Simulation summary

r2SCAN+rVV10 run on uncovered (110) face of tungsten, surface W atom (bonded to 10 W, and to C of the adsorbate; level with the adsorbate-free surface's top heavy atom; one of 2 alike) beside the adsorbed product of the step CoCp2 → Co(C5H5)* + C5H5*, coverage 0.88 per nm² (remark: the product may have lower forms) finished: smallest bond length d(W–W) = 2.64 Å, d_max(W–W) = 3.22 Å, d(W–C_ads) = 2.38 Å